DFT results

When the aqueous cleavage of the Si-O bond of Si(OH)3-OH by HF with acetic acid (reactants plus 3 explicit H2O, preformed etchant complex conc. 1 M, associative mechanism) is calculated with PBE0-D3(BJ)/SMD//B3LYP-D4 (remark: this method missed its lab check; the change with temperature is unreliable), the log10 of the Eyring rate constant per bond (s⁻¹) at 80 °C and 1 M preassociated etchant is 4.2.